[optB88-vdW//rev-vdW-DF2] the reaction CCHCHCHC* → CHCHC* + CHC* on Al/Cu-terminated θ-CuAl2(101) (remark: not checked against measurements): reaction energy (each species adsorbed separately) = 0.49 eV
[rev-vdW-DF2] reaction Si3H8* → SiH3SiH2* + SiH3* on Si-terminated TaSi2(10-12) whose surface already holds 7.9 CH3 per nm², cell cross-section 1.53 nm^2 (remark: this method missed its lab check on clean surfaces' barriers; the surface itself rearranges; the layer rearranges into a lower form than its reference; an adsorbed state may be short-lived; it may split as it lands; the layer has a lower arrangement that the search missed; counts from the reactant's rearranged layer; the top may be too high, as its layer is in a higher form than the reactant's; further bonds break past the saddle): activation barrier from the adsorbed reactant = 1.05 eV
[r2SCAN molecular dynamics] rearranged form of amorphous HfO2 with F, then modified (O replaced by 2 F: 5.0 per nm²), recoil ejection of HfF5 from the surface, kick along the outward normal to the group HfF5 as a whole with ligands that it shared with its neighbours, which has 2 Hf-F and 4 F-Hf bonds to the surface and whose Hf lies 1.82 Å below the highest atom, 1.19 nm² cell at 0 K, one trajectory after a recoil of 7.741 eV, the departing fragment being the kicked atoms with any ligands that hung on them, less any that have broken away (remark: may be off, as the trajectory didn't conserve energy well; a learned potential made the glass): kinetic energy of the departing fragment along the normal (at 23.04 fs) = 5.62 eV, kinetic energy of the departing fragment along the normal (at 53.04 fs) = 3.16 eV, kinetic energy of the departing fragment along the normal (at 89.04 fs) = 2.08 eV, kinetic energy of the departing fragment along the normal (at 140.04 fs) = 1.01 eV, kinetic energy of the departing fragment along the normal (at 212.04 fs) = 0.46 eV, kinetic energy of the departing fragment along the normal (at 314.03 fs) = 0.32 eV
[PBEsol] α-cristobalite SiO2(101) with 4.9 single silanols per nm², band of the Hf-O stretch of OH bonded to Hf (mixed with the bend of OH bonded to Hf; one mode per cell) at the reacting site after the step Hf-O-H* + SiMe3(NMe2) → Hf-O-SiMe3* + HNMe2 (earlier: HfCl4 binds at O-H and loses Cl as HCl, then H2O replaces the grafted group's Cl with OH, releasing HCl (three times)), 1.6 nm² cell (remark: not checked against measurements; another conformer than in r2SCAN+rVV10; a dipole slope is far from the other methods'; the product may have lower forms): infrared intensity (per cell, field normal to the surface) = 0.0 km/mol
[HSE06 on r2SCAN geometries] In-Ga-Zn oxide (amorphous, 5:1:6 metal atomic ratio), O atom (bonded to 3 In and 1 Zn; 3.28 Å from the defect) at an O vacancy holding one H (charge +1; as H on metal; the missing O was bonded to 3 In and 1 Zn; nearest metals Zn at 2.0 Å, In at 2.3 Å, In at 2.4 Å, In at 2.8 Å and In at 2.8 Å) (remark: such values missed their lab check; a learned potential made the glass): quadrupole coupling C_Q of ¹⁷O = -1.94 MHz
[LDA on r2SCAN+rVV10 geometries] shorted metal-ferroelectric-metal structure of Pca2_1 Hf0.5Zr0.5O2(001) with Ti-terminated TiN(111) as top and bottom electrodes, 8 cation planes thick, ordered alloy, rock-salt TiN strained to fit the film, abrupt single-domain model, polarization counted from cubic fluorite, with Y in place of all the outermost cations and 1/2 O removed for each outermost cation at its top interface, polarized away from the top interface (remark: not checked against measurements; the film became distorted at an interface; the reference film became distorted at an interface): shift of the top interface's electron barrier from the stoichiometric interface's = 0.81 eV
[rev-vdW-DF2] the reaction AlCl3* → AlCl2* + Cl* on Al/Co-terminated CoAl(110) precovered with 6.6 Cl per nm², 0.91 nm² cell (remark: the saddle has no imaginary mode on a rigid slab; the layer rearranges into a higher form than its reference, and a lower one may exist): Al-Cl distance in the transition state (breaking bond) = 3.19 Å, net Bader charge on the adsorbate in the transition state = -0.29 e, zero-point correction to the forward barrier = -0.01 eV
[DD-r2SCAN] sinoite (disilicon dinitride oxide), complex of Al on the Si site and H in an interstitial position (Al(Si)–H(i)), lowest formation energy configuration for each q (remark: the supercell may bias an open shell's anisotropy; not checked against measurements): lowest principal value of the elastic dipole (positive if it expands the crystal) (charge +1, Fermi level at the valence band top) = 0.4 eV, middle principal value of the elastic dipole (positive if it expands the crystal) (charge +1, Fermi level at the valence band top) = 1.4 eV, highest principal value of the elastic dipole (positive if it expands the crystal) (charge +1, Fermi level at the valence band top) = 4.1 eV